Simulation summary

At the ωB97M-V/SMD//B3LYP-D4 level, the third transition state in the aqueous cleavage of the Si-O bond of SiF3-OAl(OH)2(H2O) (a cluster model of a silicate of Al) by HF2⁻ (3 further explicit waters, etchant at 1 mol/L, associative path; at this point: Si-F forms and 2 H transfers) shows a Wiberg bond index of the Si–O bond to the leaving group of 0.56, an intrinsic atomic orbital partial charge on the central silicon atom of 2.06 e, a q_IAO(leaving O) of -0.87 e and a Wiberg index of the developing Si···F bond of 0.07.

At the r²SCAN+rVV10 on rescaled r²SCAN geometries level, Cl at an interstitial site (Cl_i) in Ti2AlC (space group P6_3/mmc, no. 194) (HCl and H2 partial pressures of 1 bar each, compound formation neglected) (remark: not checked against measurements) shows a log10 of the equilibrium concentration of dissolved Cl in atoms per host atom at 100 °C of -26.1, a log10 of the equilibrium concentration of dissolved Cl in atoms per host atom at 400 °C of -17.0 and a log10 of the equilibrium concentration of dissolved Cl in atoms per host atom at 800 °C of -12.7.

At the rev-vdW-DF2 level, the band of the Hf-O stretch of O bonded to three Hf and Si (one mode per cell) at the reacting site after the step O-H* + Si(nPr)Cl3 → O-Si(nPr)Cl2* + HCl on HfO2(-111) (monoclinic, hydroxylated, terminal OH 2.3/nm², bridging OH 2.3/nm²) (cell covering 1.3 square nanometres) (remark: not checked against measurements; the product may have lower forms; less sure, as it couples to atoms that were held) shows an infrared intensity I_⊥ (per cell, field perpendicular to the surface plane) of 0.0 km/mol.

At the r2SCAN level, an In atom (bonded to 5 O; 3.57 Å from the defect) at interstitial H (charge -1; as a hydroxyl; nearest metals In at 2.7 Å, Zn at 2.7 Å, Zn at 2.7 Å, Ga at 2.9 Å and Zn at 3.0 Å) in amorphous mixed oxide of indium, gallium and zinc in the atomic proportions 2:1:2 (remark: not checked against measurements; a learned potential made the glass; metals trap two of the electrons, and in HSE06 such forms are almost never as stable as charge +1; includes a lasting rearrangement of the glass; without the cell's charged background, about 0.2 eV higher per unit of positive charge; with the core hole its sign may differ) shows an initial-state In 1s core-level shift (CLS) from the mean In binding energy in the defect-free film of 0.30 eV and an initial-state indium 1s core-electron binding energy minus that of the same atom without the defect of 0.00 eV.

At the r2SCAN level, Li interstitial at the Si-core 30° basal Shockley partial dislocation in silicon carbide (space group P6_3mc, no. 186) (4H polytype, Burgers vector 1/3⟨1-100⟩, line along ⟨11-20⟩, glide plane (0001), core structure: glide set, with its core atoms paired along the line, one defect per 12.3 Å of line) shows a distance between Li and its closest neighboring atom at the core, charge +1 of 2.04 angstrom, a Löwdin Q(Li), core site, charge state +1 of 0.79 e, a distance from the dislocation core center to the most stable site, q = +1 of 0.8 angstrom and an excess Voronoi cell volume in the defect-free core at its preferred segregation site (charge state +1) of 5.3 %.

According to G0W0 from r²SCAN + r²SCAN relaxation energies, Rh on the Ti site (Rh_Ti) in cubic strontium titanate (space group Pm-3m, no. 221) (remark: less sure for a partly filled d or f shell; the host's gap is unsure; not converged with the cell's size; not checked against measurements) has an acceptor ionization energy (-/0) of 1.28 eV.

According to HSE06, C on O's site in MgO (space group Fm-3m) (net spin 2 μB at charge +2 and 3 μB at charge +1) (remark: one charge is never the lowest (negative U)) has a configuration coordinate displacement ΔQ for the +2/+1 transition of 5.48 amu^½ Å and a maximum atomic displacement between charge states +2 and +1 of 0.99 angstrom.

At the r2SCAN level, a C–As defect pair (C_As–As_B) in cubic boron arsenide (space group F-43m, no. 216) (charge -1, C3v symmetry, local vibrational mode: the highest of 4, 2-fold degenerate) (remark: the cell may be too small; may depend on the cell's size and k-points) shows a harmonic isotopic shift Δν relative to ¹²C on ¹³C labeling of the defect's C atom of -19.2 1/cm.

At the r2SCAN level, Zn at the Ir Σ3 (111)[1-10] symmetric tilt GB (fcc) (Ir substitutional site, 2.2 Å off the boundary plane, 1 solute/0.77 nm²) (remark: this method missed its lab check) shows a ΔE_seg (bulk Ir substitutional reference, negative = exothermic segregation) of -0.13 eV.

According to PBEsol ΔSCF on r²SCAN geometries, an O–Ti defect pair (O_i–Ti_In) in bixbyite indium oxide (space group Ia-3, no. 206) (charge +1, on the In site with 6 O at 2.13 to 2.23 Å, atom: Ti with 7 O at 1.97 to 2.15 Å, part of the defect) (remark: such values missed their lab check, which had only other elements) has a Ti 2p core-level binding energy shift relative to substitutional Ti on the In site in charge state +1 of -0.08 eV.

According to HSE06, a vacancy–Ca defect pair (Vac_O–Ca_Al) in α-alumina (charge 0, spin 1/2, about C1 symmetry, nucleus: O with 4 Al at 1.87 to 1.98 Å, 3.28 Å from the atom with the most spin) has a smallest-magnitude principal value of the ¹⁷O hyperfine tensor of -31.7 MHz, an intermediate-magnitude principal value of the ¹⁷O hyperfine tensor of -31.8 MHz, a ¹⁷O A-tensor eigenvalue of largest magnitude of -50.8 MHz and a core correction A_1c to the ¹⁷O Fermi-contact hyperfine coupling of 4.42 MHz.

According to r2SCAN, an O atom (bonded to 1 In and 2 Ga; 1.65 Å from the defect) at an O vacancy (charge +2; the missing O was bonded to 3 Ga; nearest metals Ga at 1.6 Å, Ga at 2.0 Å, Ga at 2.1 Å, In at 2.9 Å and Ga at 3.6 Å) in In-Ga-O in the amorphous phase (In:Ga at. ratio 1:5) (remark: not checked against measurements; a learned potential made the glass; without the cell's charged background, about 0.2 eV higher per unit of positive charge; with the core hole its sign may differ) has an initial-state O 1s core-level shift (CLS) from the mean O binding energy in the defect-free film of 0.08 eV and an initial-state oxygen 1s core-electron binding energy minus that of the same atom without the defect of 0.70 eV.